When the gas-phase reaction SiF3(NHEt) → SiHF3 + HN=CHMe is calculated with transition-state theory on ωB97M-V//PBE0-D3(BJ) (remark: not checked against measurements), the log10(k∞/s⁻¹) at 200 °C is -20.9, the log10(k∞/s⁻¹) at 300 °C is -15.0 and the log10(k∞/s⁻¹) at 400 °C is -10.8.
When an O atom (bonded to 3 Ga; 2.72 Å from the defect) at an O vacancy (charge +2; the missing O was bonded to 1 In and 2 Ga; nearest metals In at 2.1 Å, Ga at 2.6 Å, Ga at 2.7 Å, Ga at 2.8 Å and Zn at 3.0 Å) in glassy InGaZnO₄ is calculated with r2SCAN (remark: not checked against measurements; a learned potential made the glass; includes a lasting rearrangement of the glass; without the cell's charged background, about 0.2 eV higher per unit of positive charge; with the core hole its sign may differ), the initial-state O 1s core-level shift (CLS) from the mean O binding energy in the defect-free film is -0.02 eV and the initial-state contribution to the O 1s binding energy shift, referenced to the same atom with no defect present is -0.15 eV.
When a C atom (bonded to H, O and 2 C) of intact adsorbed iPrOH on clean CoSi₂(111) surface with Si–Co–Si trilayer termination (0.91 nm⁻² coverage) is calculated with r2SCAN ΔSCF on r2SCAN+rVV10 geometries (remark: not checked against measurements), the core-level C 1s binding-energy shift (relative to C bonded to H, O and 2 C in gaseous iPrOH, after adding the adsorbate-free surface's work function) is -0.10 eV, the initial-state part of the C 1s shift (relative to C bonded to H, O and 2 C in gaseous iPrOH, after adding the adsorbate-free surface's work function) is 2.28 eV and the final-state (screening) part of the C 1s shift (relative to C bonded to H, O and 2 C in gaseous iPrOH, after adding the adsorbate-free surface's work function) is -2.38 eV.
We ran r2SCAN+rVV10 on wurtzite-type GaN with lutetium substituted on 16.7% of the cation sites ((0001) thin film under +1% biaxial strain, one quasirandom Ga₄₀Lu₈N₄₈ supercell) (remark: not checked against measurements) and found that its kt² is 7.0 %.